Computed values

K2Hg2BiSb (space group P-6m2)
functional: WC
volume: 35.2 Å³ per atom

ZnAl2 (space group P-3m1)
functional: PET-OMAD-S (machine-learned potential)
volume: 15.6 Å³ per atom

Al1 B3 Sb4 (space group Imm2)
functional: PBE+D3(BJ)
volume: 22.8 Å³ per atom

Ir3 Ru1 Sn4 (space group R3)
functional: PET-OMat-S (machine-learned potential)
volume: 17.8 Å³ per atom